Q: What does optB88-vdW//r2SCAN+rVV10 give for the reaction O-H* + IMe → O* and (IMe·H)* (IMe = 1,3-dimethylimidazol-2-ylidene) on methyl-functionalized amorphous SiO2 (model of SiOCH) with 2.8 Si-CH3/nm² and 1.4 OH/nm² (1.45 nm² supercell) (remark: r2SCAN+rVV10 missed its lab check on barriers; one patch of a glass that a learned potential made; the slab may have a lower form)?
A: The activation barrier from the adsorbed state is -0.01 eV and the TS energy relative to separated reactants is -1.44 eV.

Q: What does rev-vdW-DF2//r2SCAN+rVV10 give for the reaction N-H* + Hf(OiPr)4 → N-Hf(OiPr)3* + iPrOH (Hf(OiPr)4 = tetraisopropoxohafnium) at a full inhibitor layer of acetylacetone (enol) (bound by Hacac + NH2* → C5H7O2* + NH3; 3.4 per nm²) on amorphous Si3N4 with 4.3 NH2 and 4.3 NH per nm² (1.16 nm² cell) (remark: not checked against measurements; crowded by its periodic images; from a constrained structure, not a true saddle; its edge-sharing tetrahedra may be unusually reactive; one patch of a glass that a learned potential made; the slab has a lower form)?
A: The activation barrier from the adsorbed state is 5.67 eV.

Task: estimate the ωB97M-V//r2SCAN+rVV10 result for the etch step (*Ge)(*Si)(*SiF)SiF + HF(g) → (*Ge)(*Si)SiF2 + *SiHF (HF breaking the Si-Si dimer bond; Ge in place of one of the site's Si neighbours) on F-terminated Si(100)-(2×1), one F per dimer atom (1.18 nm² surface cell) (remark: r2SCAN+rVV10 missed its lab check on barriers).
Answer: activation energy from the adsorbed state 1.69 eV, TS energy relative to separated reactants 1.28 eV and reverse activation energy 3.02 eV

Q: What does rev-vdW-DF2//r2SCAN+rVV10 give for the reaction Hf(MeCp)2Me(OMe) → Hf(MeCp)2(OMe)* + Me* (Hf(MeCp)2Me(OMe) = methoxo(methyl)bis(methylcyclopentadienyl)hafnium) on Cu2O(100) slab with 5.6 bridge-bonded OH per nm² (native Cu oxide model) (1.43 nm² supercell) (remark: r2SCAN+rVV10 missed its lab check on barriers)?
A: The activation barrier from the adsorbed state is 1.23 eV and the TS energy relative to separated reactants is 0.30 eV.

Q: What does r2SCAN+rVV10 give for the reaction SiH3CH3(g) → SiH2CH3* + H* (dissociative adsorption) at two bonded surface atoms (bare Ge and bare Ge) on otherwise H-passivated Ge(110) surface (1.36 nm² surface cell) (remark: this method missed its lab check on barriers)?
A: The activation energy from the adsorbed state is 0.72 eV, the transition state energy with respect to the isolated reactants is 0.31 eV, the reverse activation energy is 1.98 eV and the overall energy barrier (largest rise from any state to a later one) is 0.72 eV.

Task: estimate the rev-vdW-DF2//r2SCAN+rVV10 result for the reaction Si2H6(g) → Si2H5* + H* (dissociative adsorption) at the two atoms of one dimer (bare Si and bare Si) on clean Si(001)-2×1 with one Ge atom just underneath the site (2.36 nm² surface cell) (remark: r2SCAN+rVV10 missed its lab check on barriers).
Answer: activation energy from the adsorbed state 0.24 eV, transition state energy with respect to the isolated reactants -0.36 eV, reverse activation energy 1.95 eV and overall energy barrier (largest rise from any state to a later one) 0.24 eV

Q: What does rev-vdW-DF2//r2SCAN+rVV10 give for the reaction C3H9OSi* + H* → C3H10OSi at a full inhibitor layer of hexamethyldisilazane (bound by SiMe3(NHSiMe3) + H* → SiC3H9* + SiC3H11N; 2.7 per nm²) on amorphous Al2O3 with 7.2 OH/nm² (1.11 nm² supercell) (remark: r2SCAN+rVV10 missed its lab check on layers' densities and losses; one patch of a glass that a learned potential made; the slab has a lower form)?
A: The ΔE‡ is 0.38 eV, the energy change of reaction, with the products still adsorbed is 0.22 eV, the ΔE_rxn to the separated products is 1.17 eV and the energy required to desorb the gaseous product is 0.95 eV.

Q: What does r2SCAN+rVV10 give for the reaction CH3* + H* → CH2* + H2(g) (elimination from an adsorbed fragment; the group's H leaves with the other site's H, and its C atom bonds to that site) at an atom of a step's edge and a top atom bonded to it (C-CH3 and Si-H) on H-precovered 4H-SiC(0001) surface with bilayer steps, bare only where the reaction needs open sites (2.62 nm² surface cell) (remark: not checked against measurements)?
A: The E_act is 3.47 eV and the reverse activation barrier measured from the adsorbed final state is 1.16 eV.